Simulation summary

Task: estimate the DEVSIM, from AMSET on HSE06's bands result for orthorhombic InS (carriers: holes, level: amset-hse06, length: 16, thickness: 5, oxide: 1, gates: 2, supply: 0.7, off: -8).
Answer: on-current of the p-type transistor 854 μA/μm